Calculated properties

Within AM05, As-site S (SAs) in ZnKAs [P-6m2] (1/12 substitution) is found to have a computed widest gap near the Fermi level of 0.357 eV and a computed gap between filled and empty levels of 0.000 eV.
A neutral vanadium-site vacancy (v_V) (site 2 of 5) in IrV11 [C2/m] (24-atom simulation cell) was studied in HSE06 hybrid DFT, where its density of states within about 0.4 eV of the Fermi level equals 0.927 states/eV per atom.
Within HSE06 hybrid DFT, the (110) surface of Hf2Pt3Pd [P4mm] (7.2 Å film) is found to have a computed band gap of 0.00 eV.
Sr4SiGeO8 [Pc] was studied in r2SCAN meta-GGA (remark: doubtful), where its hole mass (harmonic mean over directions) equals 2.928 m_e.
Within SOGGA, Te-site Se (SeTe) in Pd5MgTe [P4/mmm] (1/4 substitution) is found to have a density of states within about 0.4 eV of the Fermi level of 0.318 states/eV per atom.
the PtNb2 (101) surface [I4/mcm] (10.0 Å thick film) was studied in r2SCAN meta-GGA, where its work function equals 4.32 eV.
Within r2SCAN+SOC, the Au2Ta3 (001) surface [I4/mmm] (15.2 Å thick film) is found to have a density of states within about 0.2 eV of the Fermi level of 0.719 states/eV per atom.
The (101) surface of Hf4CuZn [P4/mcc] (3.9 Å film) was studied in r2SCAN meta-GGA, where its work function equals 3.84 eV.
Within HSE06 hybrid DFT, La5NO2S4 [P-1] is found to have a lattice constant a of 4.081 Å, a lattice constant b of 8.130 Å and a lattice constant c of 16.75 Å.
Cr substituting for Fe (site 3 of 4) in Mn3Fe4 [R3m] (25% Cr) was studied in PBEsol+DMFT (remark: not the ground state), where its largest lasting moment of a d shell in the paramagnet equals 3.048 μB and its largest instantaneous moment of a d shell equals 3.362 μB.
A neutral Ni-site vacancy (VNi) (next to 4 Cu and 8 Ni) in CuNi3 [Imm2] (36-atom simulation cell) was studied in r2SCAN meta-GGA, where its density of states within about 0.4 eV of the Fermi level equals 1.082 states/eV per atom, its spin polarisation near the Fermi level equals -69.11 %, its net spin moment of the cell equals 16.13 μB and its largest spin moment on one atom equals 0.698 μB.
AuScBaTe3 [Cmcm] was studied in DFT-LDA (remark: doubtful: it includes the strain energy of another functional's geometry), where its formation energy equals -1.15 eV per atom.
Within DFT-LDA, InAgPdHf [F-43m] (remark: doubtful: it includes the strain energy of another functional's geometry) is found to have a formation energy of -0.42 eV per atom.
The (100) surface of GaAlNAs [Pmn21] (13.9 Å film) was studied in DFT (PBEsol), where its electron affinity equals 4.24 eV.
Within DFT-LDA, a nanosheet of B2NAs [C2] (2-layer-thick film) is found to have an ionization energy of 5.49 eV.
Within vdW-DF2, the MnCrVTi (110) surface [P4mm] (8.2 Å thick film) is found to have a computed band gap of 0.00 eV.
Within r2SCAN meta-GGA, Ti-site Ca (CaTi) in TiZrTe4 [P2/m] (1/4 substitution) (remark: doubtful: it includes the strain energy of another functional's geometry) is found to have a substitution energy of -0.34 eV.
the Au4SrBa (11-20) surface [P6/mmm] (4.8 Å thick film) was studied in HSE06 hybrid DFT (remark: doubtful), where its work function equals 4.14 eV.
Y4SeS2 [R-3m] was studied in PET-OMAD-S (machine-learned potential), where its volume equals 23.1 Å³ per atom.
Si-site Al (Al_Si) (site 5 of 6) in VTi3Si8 [C2] (1/24 substitution) was studied in r2SCAN+SOC, where its density of states within about 0.4 eV of the Fermi level equals 0.316 states/eV per atom.
Mo2Ta2Se7Te [Pm] was studied in r2SCAN+D3(BJ), where its lattice constant a equals 5.908 Å, its lattice constant b equals 3.407 Å and its lattice constant c equals 13.07 Å.
AlW2Nb [Immm] was studied in OFR2, where its density of states within about 0.4 eV of the Fermi level equals 0.882 states/eV per atom.
Within DFT (PBEsol), the LiPoO2Br (001) surface [P21/m] (14.3 Å thick film) is found to have an ionization energy of 5.84 eV.
The (010) surface of MoSi3C4 [Cm] (4.6 Å film) was studied in DFT-LDA, where its work function equals 4.93 eV.